- rhombohedral zinc phosphorus triselenide [#148], ion: Zn, by: vacancy, directions: 1: r2SCAN (on a learned potential's structures, which DFT didn't relax again where its forces were small, with any size correction from that potential's own relaxations) migration barrier for Zn by vacancies along the easiest path 0.26 eV